DFT results

Q: What does hybrid DFT (HSE06) give for the orthorhombic HfCoSi (001) surface [Pnma, orthorhombic] (d$_{slab}$ = 10.5 Å) (remark: doubtful: it includes the strain energy of another functional's geometry)?
A: The surface formation energy is 2.93 J/m².

Task: estimate the hybrid DFT (HSE06) result for substitutional Hg on the Al site ($\mathrm{Hg_{Al}}$) in trigonal silver thioaluminate (AgAlS$_2$) [P3m1, trigonal] (substitution level 1/9) (remark: doubtful: it includes the strain energy of another functional's geometry).
Answer: substitution energy 4.45 eV

Task: estimate the DFT (r2SCAN) result for substitutional Lu on the Sr site ($\mathrm{Lu_{Sr}}$) (site 2 of 2) in alpha-strontium metasilicate [C2/c, monoclinic] (substitution level 1/6).
Answer: substitution energy 2.32 eV

Task: estimate the hybrid DFT (HSE06) result for a neutral Hf vacancy (next to 6 S) in a sheet of Hf2SnS5Se (27-atom cell).
Answer: thickness between the outermost atoms 3.825 Å, average outward displacement of the defect's nearest neighbors -0.250 Å and largest displacement magnitude among host-lattice atoms 0.792 Å

Task: estimate the DFT (PBEsol) result for tetragonal Sc$_3$CoZn$_2$ [P4/mmm, tetragonal].
Answer: θ$_D$ from the mean sound velocity 390.2 K

Q: What does SCAN+rVV10 give for the tetragonal TiCoPtGa (100) surface [I$\bar{4}$m2, tetragonal] (d$_{slab}$ = 5.8 Å)?
A: The WF is 4.49 eV.

Q: What does mBEEF give for a 2D sheet of monoclinic In$_3$Ga$_3$SeTe$_5$ [Cm, monoclinic] (2-layer-thick film) (remark: doubtful)?
A: The ionisation energy is 5.34 eV.

Q: What does MACE-MPA-0 (machine-learned potential) give for a neutral Rb monovacancy ($\mathrm{V_{Rb}}$) in tetragonal RbMg$_4$Sb$_3$ [P4/mmm, tetragonal] (32-atom supercell, elemental reference states)?
A: The formation energy E$_f$ is 1.58 eV.

Task: estimate the PET-OMat-S (machine-learned potential) result for the full-Heusler NbNi$_2$Sn (110) surface (d$_{slab}$ = 8.7 Å).
Answer: surface formation energy 1.27 J/m²

Task: estimate the DFT (PBEsol) result for orthorhombic TiTaCo$_2$AlNi$_3$ [Pmm2, orthorhombic].
Answer: atomic volume 12.1 Å³/atom

Task: estimate the HSEsol result for the hexagonal Y$_2$MnGa$_3$ (10$\bar{1}$0) surface [P6$_3$/mmc, hexagonal] (d$_{slab}$ = 14.3 Å).
Answer: WF 3.13 eV

Q: What does MACE-MPA-0 (machine-learned potential) give for a neutral Cu monovacancy ($\mathrm{V_{Cu}}$) in cubic Co$_3$CuN [Pm$\bar{3}$m, cubic] (35-atom supercell, elemental reference states)?
A: The formation energy E$_f$ is 1.25 eV.

Task: estimate the optB88-vdW result for tetragonal Pd$_9$Au$_2$Zn [P4/mmm, tetragonal].
Answer: DOS near E$_F$ (about ±0.4 eV) 1.050 states/eV per atom

Task: estimate the hybrid DFT (HSE06) result for F substituting for O in FrAsTeO6 [P312] (1 in 18).
Answer: theoretical maximum bandgap in the neighbourhood of the Fermi energy 1.843 eV, theoretical E$_{gap}$ (HOMO-LUMO) 1.527 eV, cell spin magnetic moment 1 Bohr magnetons and largest on-site spin moment 0.195 Bohr magnetons

Task: estimate the hybrid DFT (HSE06) result for monoclinic Ba$_3$Sc$_2$Bi$_4$ [C2/m, monoclinic].
Answer: theoretical energy band gap 0.78 eV

Task: estimate the PET-MAD-S 1.6 (machine-learned potential) result for monoclinic Ag$_3$Hg$_2$In$_3$Te$_4$Se$_4$ [P2, monoclinic].
Answer: highest zone-center phonon frequency of the computed cell 195.5 cm-1 and formation energy referenced to the P$\bar{4}$ phases of Ag$_3$Hg$_2$In$_3$Te$_8$ and Ag$_3$Hg$_2$In$_3$Se$_8$ 9.386 meV/atom

Q: What does GAM give for the tetragonal Ba$_5$Sr$_4$ (100) surface [I4/mmm, tetragonal] (d$_{slab}$ = 21.5 Å)?
A: The DOS near E$_F$ (about ±0.2 eV) is 1.500 states/eV per atom.

Task: estimate the MS-PBEl result for a neutral Ga monovacancy ($\mathrm{V_{Ga}}$) in tetragonal PtPdAgGa [P4mm, tetragonal] (32-atom supercell, elemental reference states) (remark: doubtful: it includes the strain energy of another functional's geometry).
Answer: formation energy E$_f$ 2.07 eV

Q: What does DFT (PBEsol) give for tetragonal TiMn$_2$Cd [P4/mmm, tetragonal] (remark: doubtful)?
A: The net magnetic moment μ is 0.97 μB per atom.

Task: estimate the DFT (r2SCAN) result for the orthorhombic WSi$_2$C$_3$ (100) surface [Imm2, orthorhombic] (d$_{slab}$ = 9.1 Å).
Answer: surface formation energy 1.94 J/m²

Q: What does rev-vdW-DF2+U give for hexagonal mercury monoxide?
A: The theoretical maximum bandgap in the neighbourhood of the Fermi energy is 1.295 eV and the theoretical E$_{gap}$ (HOMO-LUMO) is 1.295 eV.
In the lab, HgO (Pnma) shows a band gap of 2.2 eV.

Task: estimate the PBEsol+D3(BJ) result for orthorhombic Ag$_2$AuCu$_5$ [Cmmm, orthorhombic] (remark: doubtful: it includes the strain energy of another functional's geometry).
Answer: formation energy referenced to the Cmmm phases of Au$_3$Cu$_5$ and Ag$_3$Cu$_5$ -16.11 meV/atom

Q: What does r2SCAN+SOC give for the β-niobium hemicarbide (10$\bar{1}$0) surface (d$_{slab}$ = 15.6 Å)?
A: The DOS near E$_F$ (about ±0.2 eV) is 0.482 states/eV per atom.

Task: estimate the DFT (r2SCAN) result for rhombohedral NaAlSn$_2$O$_6$ [R3, rhombohedral].
Answer: hole eff. mass (directional harmonic avg.) 3.151 m₀

Q: What does r2SCAN+rVV10 give for VFe2C [Pna21] (remark: doubtful)?
A: The theoretical energy band gap is 0.00 eV.

Q: What does DFT (r2SCAN) give for Ti4Tl3InSn4 [Cm]?
A: The atomic volume is 21.5 Å³/atom.

Task: estimate the DFT (PBEsol) result for a neutral Pt monovacancy ($\mathrm{V_{Pt}}$) (site 1 of 3) in orthorhombic La$_4$Pt$_3$Cu [Pmm2, orthorhombic] (32-atom supercell).
Answer: DOS near E$_F$ (about ±0.4 eV) 0.830 states/eV per atom

Task: estimate the vdW-DF result for the (101) surface of ScZr2Zn3 [P4/mmm] (12.4 Å film).
Answer: DOS near E$_F$ (about ±0.2 eV) 0.909 states/eV per atom

Q: What does PET-OMAD-S (machine-learned potential) give for the (110) surface of HfAgCuIn [F-43m] (6.9 Å film)?
A: The surface formation energy is 1.26 J/m².

Q: What does HSE06+D3 give for monoclinic PtSSe [C2/m, monoclinic]?
A: The atomic volume is 19.7 Å³/atom.

Task: estimate the DFT (PBEsol) result for the cubic Ca$_2$PdAu (110) surface [Fm$\bar{3}$m, cubic] (d$_{slab}$ = 12.5 Å).
Answer: WF 2.88 eV

Task: estimate the LC-ωPBE result for V substituting for Ca in titanite-type CaGe2O5 [C2/c] (1 in 4).
Answer: theoretical E$_{gap}$ (HOMO-LUMO) 7.770 eV, cell spin magnetic moment 3 Bohr magnetons and largest on-site spin moment 2.403 Bohr magnetons